Simulation summary

ruthenium (No. 194), randomly placed In atoms on Ru sites, defect-to-lattice-site ratio 12.0:100; GGA-PBEsol; smallest nearest-neighbour separation between indium atoms: 2.72 Å; shortest In–Ru distance: 2.63 Å; smallest nearest-neighbour separation between ruthenium atoms: 2.50 Å